Computed values

PET-OMat-S (machine-learned potential) run on Co4FeSi2 (R-3m) finished: arithmetic mean of the Voigt and Reuss shear moduli = 85.18 GPa, polycrystalline Young's modulus (Hill) = 223.2 GPa, elastic stiffness constant C11 = 328.7 GPa, elastic stiffness constant C12 = 145.6 GPa, elastic stiffness constant C13 = 119.4 GPa, elastic stiffness constant C33 = 338.1 GPa